{"formula": "ordered W0.125Mo0.875N", "sg": "P-6m2", "xc": "r²SCAN", "density of electronic states g(E) within roughly 0.4 eV on either side of the Fermi level [states/eV per atom]": 0.371}
{"formula": "La2TiMoN4", "sg": "P-6m2", "case": "neutral Mo-site vacancy (V(Mo)), 32-atom cell", "xc": "r²SCAN", "density of electronic states g(E) within roughly 0.4 eV on either side of the Fermi level [states/eV per atom]": 0.337}
{"formula": "ordered Nb3Al0.5Ga0.5", "sg": "Pm-3", "case": "neutral antisite Al on the Nb sublattice (Al(Nb)), 32-atom cell", "xc": "r2SCAN+rVV10+SOC", "density of electronic states g(E) within roughly 0.4 eV on either side of the Fermi level [states/eV per atom]": 0.965}
{"formula": "TiMoTe4", "sg": "P-6m2", "case": "In substituting for Mo, 1 in 4", "xc": "rev-vdW-DF2", "density of electronic states g(E) within roughly 0.4 eV on either side of the Fermi level [states/eV per atom]": 0.702}
{"formula": "Pt7Au", "sg": "Fm-3m", "case": "Pd substitutional on Pt (Pd(Pt)) (next to 2 Au and 10 Pt), 3.57% Pd", "xc": "r²SCAN", "density of electronic states g(E) within roughly 0.4 eV on either side of the Fermi level [states/eV per atom]": 1.225}
{"formula": "Ta2PdSe6", "case": "Cl substituting for Se (site 3 of 3) in a sheet, 16.7% Cl", "xc": "optB88-vdW", "density of electronic states g(E) within roughly 0.4 eV on either side of the Fermi level [states/eV per atom]": 0.287}
{"formula": "W2SnMoS8", "sg": "Pmm2", "xc": "r2SCAN+D3(BJ)-ATM", "density of electronic states g(E) within roughly 0.4 eV on either side of the Fermi level [states/eV per atom]": 0.189, "excess enthalpy over a mechanical mixture of P-6m2 WMoS4 and P-6m2 WSnS4 [meV/atom]": 102.8}
{"formula": "Ba2LaCu3O6", "sg": "P4/mmm", "xc": "GGA-PBEsol", "density of electronic states g(E) within roughly 0.4 eV on either side of the Fermi level [states/eV per atom]": 0.253}
{"formula": "Mo3ReS7Te", "sg": "P3m1", "case": "neutral antisite Re on the Mo sublattice (Re(Mo)) (site 1 of 3), 36-atom cell", "xc": "r2SCAN+rVV10+SOC", "density of electronic states g(E) within roughly 0.4 eV on either side of the Fermi level [states/eV per atom]": 0.345}
{"formula": "ordered Ta0.75Nb0.25C", "sg": "P-6m2", "case": "neutral Ta-site vacancy (V(Ta)) (site 2 of 2), 32-atom cell", "xc": "r²SCAN", "remark": "doubtful", "density of electronic states g(E) within roughly 0.4 eV on either side of the Fermi level [states/eV per atom]": 0.280}
{"formula": "ordered PdSi0.25Ge0.75", "sg": "P2_1/m", "case": "Au substitutional on Pd (Au(Pd)) (site 2 of 4), 12.5% Au", "xc": "revPBE", "density of electronic states g(E) within roughly 0.4 eV on either side of the Fermi level [states/eV per atom]": 0.303}
{"formula": "WZrS4", "sg": "P-6m2", "case": "neutral W interstitial (W(i)), 24-atom cell", "xc": "PBE+D3(BJ)", "density of electronic states g(E) within roughly 0.4 eV on either side of the Fermi level [states/eV per atom]": 0.295}
{"formula": "Si4CGe3", "sg": "Amm2", "case": "S substitutional on C (S(C)), 1 in 4", "xc": "GGA-PBE", "density of electronic states g(E) within roughly 0.4 eV on either side of the Fermi level [states/eV per atom]": 0.105}
{"formula": "tantalum disulphide (TaS2)", "case": "Se substitutional on S (Se(S)) in a sheet, 1 in 24", "xc": "r²SCAN", "density of electronic states g(E) within roughly 0.4 eV on either side of the Fermi level [states/eV per atom]": 0.441}
{"formula": "vanadium(IV) selenide (VSe2)", "sg": "P-3m1", "case": "Cl substitutional on Se (Cl(Se)), under +1.5% of biaxial strain in the (0001) plane, 1 in 16", "xc": "r²SCAN", "density of electronic states g(E) within roughly 0.4 eV on either side of the Fermi level [states/eV per atom]": 0.444, "spin polarization near the Fermi level [%]": -11.31, "highest spin moment of any atom [μB]": 1.422}
{"formula": "HfTiIr2Si4", "sg": "Pm", "case": "neutral Si vacancy (site 3 of 4), 32-atom cell", "xc": "GGA-PBEsol", "density of electronic states g(E) within roughly 0.4 eV on either side of the Fermi level [states/eV per atom]": 0.518}